When the cleavage of the Si–O bond by aqueous F⁻ in the Si(OSiH₃)(OH)₂-OSiH₃ cluster model of SiO₂ (no explicit water beyond the model, etchant concentration 1 mol·L⁻¹, associative mechanism) is calculated with LC-ωPBE-D3(BJ)/SMD//B3LYP-D4 (remark: this method missed its lab check; the change with temperature is unreliable; with so few waters the barrier may be far off), the decadic logarithm of the Eyring–Polanyi rate per bond in s⁻¹ at 80 °C with etchant at 1 mol dm⁻³ is 6.0.
When a Si atom (bonded to H and 3 N, and to N of the surface) of intact adsorbed SiH(NMe2)3 on TaN(100) (cubic, clean, distorted) (areal coverage of 0.65 per square nanometer) is calculated with r2SCAN on r2SCAN+rVV10 geometries (remark: the thin slab distorts; the surface is metastable, as it has a lower form), the Q_Bader of Si (ground state) is 2.88 e, the Bader charge on Si in the core-hole state, including the charge of the hole is 2.23 e and the gain in QTAIM electron population of the adsorbate due to the core hole (exaggerates the charge transfer) is 0.90.
We ran r2SCAN+rVV10 on rescaled rev-vdW-DF2 geometries on Zr in place of one Pt atom 4.6 Å below the Pt(111) surface (remark: the same calculation in rev-vdW-DF2 missed its lab check on pure metals) and found that its reaction energy ΔE for host + Zr(s) → Zr-substituted host + Pt(s) is -4.67 eV.
We ran RPBE//rev-vdW-DF2 on the reaction CH3CH2I* → C2H5* + I* on Ir(111) precovered with 1.9 hfac per nm² (1.61 nm² cell, hfac: hexafluoroacetylacetonate) (remark: the clean surface's cell may differ in width; further bonds break past the saddle) and found that its change in apparent activation energy relative to the clean surface, both measured from the gas phase is 0.61 eV.
When an O atom (bonded to 1 In, 1 Ga and 1 Zn; 3.57 Å from the defect) at an O vacancy holding one H (charge +1; as H on metal; the missing O was bonded to 1 In, 2 Ga and 1 Zn; nearest metals Ga at 1.8 Å, Zn at 2.2 Å, In at 2.4 Å, Ga at 3.1 Å and Zn at 3.5 Å) in amorphous In-Ga-Zn oxide (In:Ga:Zn = 2:3:1) is calculated with HSE06 on r2SCAN geometries (remark: such values missed their lab check; a learned potential made the glass; includes a lasting rearrangement of the glass), the ¹⁷O quadrupole coupling C_Q (eQV_zz/h) is 4.17 MHz.
We ran r2SCAN+rVV10 on a 3-atom Mg cluster on bare NiSi(010), in the setting Pnma, whose b is the shortest axis (lowest form found, unreacted with the surface) (remark: this method missed its lab check; the thin slab distorts; the surface is metastable, as it has a lower form) and found that its island binding energy per atom with respect to well-separated adatoms (> 0 if bound) is -0.02 eV, its energy cost of splitting off one atom as an isolated adatom is -0.02 eV, its per-atom energy with the bulk metal as zero is -0.85 eV and its average binding energy per atom of the supported cluster, free-atom reference (positive = bound) is 2.67 eV.
We ran rev-vdW-DF2 on the reaction CH3CH2I* → CH3CHI* + H* on Ru(0001) precovered with 1.3 cod per nm² (1.59 nm² cell, cod: 1,5-cyclooctadiene) (remark: this method missed its lab check on clean surfaces' barriers; a lower path, on which other bonds change too, may exist; a reactant or product has no intact minimum; further bonds break past the saddle) and found that its forward barrier Ea,fwd, referenced to the adsorbed reactant is 0.85 eV.
When Mg on Si's site next to Mg on Si's site in α-quartz SiO2 [P3221] (charge -1, spin 1/2, about C1 symmetry, nucleus: Mg with 4 O at 1.84 to 2.20 Å, part of the defect, 4.64 Å from the atom with the most spin) is calculated with r2SCAN on HSE06 geometries (remark: the isotropic part lacks core polarization), the A_iso(²⁵Mg) is 0.00 MHz and the b(²⁵Mg) = (A∥ − a)/2 is -0.04 MHz.
We ran rev-vdW-DF2 on C on N's site beside a vacancy of N in free-standing monolayer h-BN (remark: such values missed their lab check) and found that its donor level (0/+) above Ev is -0.10 eV, its CTL (+1/0) w.r.t. vacuum is -6.07 eV, its acceptor level (−/0) above Ev is 3.96 eV and its CTL (0/-1) w.r.t. vacuum is -2.02 eV.
When the aqueous cleavage of the Si-N bond of Si(OSiH3)(NH2)2-NHSiH3 (a cluster model of silicon oxynitride) by water (helped by H3PO4) (3 further explicit waters, etchant at 1 mol/L, associative path) is calculated with ωB97M-V/C-PCM//B3LYP-D4 (remark: this method missed its lab check; no saddle was found, so a constrained structure stands in for it), the first transition-state free energy referenced to the reactants at infinite separation (silicon–oxygen bond formation, 25 °C) is 14.4 kJ/mol.
We ran ωB97M-V/SMD//B3LYP-D4 with no outer waters on aqueous-phase [B(C₂H₃O₂)₂(OH)(H₂O)] (tetrahedral, singlet, ligand bound by 2 carboxyl O; ligand, in any protonation state: acetate) and found that its IAO charge on B is 0.93 e, its mean intrinsic atomic orbital charge per acetate ligand is -0.41 e, its net IAO charge on the coordinated water molecule is 0.27 e, its IAO fragment charge of the hydroxido ligand is -0.38 e and its q_IAO(most positive H) is 0.455 e.
We ran hybrid DFT (HSE06) on Ga-site Mn (Mn(Ga)) in beta-Ga₂O₃ (oct. Ga site, charge state 0, 2S = 4) and found that its Mn self-force constant along the softest principal axis is 14.0 eV/Å², its Mn self-force constant in the principal direction of intermediate stiffness is 23.3 eV/Å² and its Mn self-force constant along the stiffest principal axis is 23.9 eV/Å².
When a Si atom (bonded to 4 O at 1.59 to 1.64 Å; 2.2 Å from the defect's centre; 1.5 Å into the amorphous SiO2 from the interface) at an O vacancy (charge +2; 0.6 Å into the amorphous SiO2 from the interface) in a stack of amorphous SiO₂ with an orthorhombic Hf₀.₅Zr₀.₅O₂(100) overlayer is calculated with HSE06 ΔSCF (remark: atoms' shifts narrowly missed their lab check; one small model of the interface; the alloy is an ordered stand-in; includes a wider rearrangement of the stack; atoms move off their sites; the frozen core made Si's shifts 12% too large in test molecules), the Si 2p core-level shift (CLS) referenced to the same atom in the defect-free cell is 0.47 eV.
We ran G0W0@ωB97X-D3(BJ)//ωB97X-D3(BJ) on gaseous ZrCl2(OEt) (name: dichloro(ethoxo)zirconium) (remark: not checked against measurements) and found that its binding energy of occupied level 13, counted from the highest, with levels of like energy grouped is 24.1 eV, its binding energy of occupied level 14, counted from the highest, with levels of like energy grouped is 24.5 eV, its binding energy of occupied level 15, counted from the highest, with levels of like energy grouped is 30.7 eV, its binding energy of occupied level 16, counted from the highest, with levels of like energy grouped is 37.2 eV and its binding energy of occupied level 17, counted from the highest, with levels of like energy grouped is 38.0 eV.
We ran hybrid DFT (HSE06) on an interstitial H atom close to the interface between SiO₂ and 4H-SiC(11̄00) (1.8 Å into the 4H-SiC from interface 2, bonded to 1 Si at charge +1, bonded to 1 Si at charge -1) (remark: one site in one model; includes a wider rearrangement of the stack; involves a charge that breaks a bond of the interface's own; the defect moves or rebonds away from this site; this method missed its lab check) and found that its defect effective U parameter centered on charge state 0 is 1.12 eV.
When Zn_S defect in a free-standing 2H-MoS₂ monolayer is calculated with r2SCAN+rVV10 (remark: such values missed their lab check), the donor level (0/+) above Ev is 0.21 eV, the donor level (0/+) below Ec is 1.56 eV, the CTL (+1/0) w.r.t. vacuum is -5.95 eV, the acceptor level (−/0) above Ev is 1.50 eV, the acceptor level (−/0) below Ec is 0.27 eV and the CTL (0/-1) w.r.t. vacuum is -4.66 eV.